o-HfO2 in Pca2_1, C incorporated on the O sublattice, charge +1, spin 1/2, on the O site with 4 Hf at a mean 2.18 Å, about C1 symmetry, nucleus: O with 1 C at 1.44 Å and 4 Hf at 2.13 to 2.74 Å, 1.44 Å from the atom with the most spin / DFT-HSE06 (remark: the electron may be partly the host's own) / integrated p spin density inside the atomic PAW sphere 0.075 electrons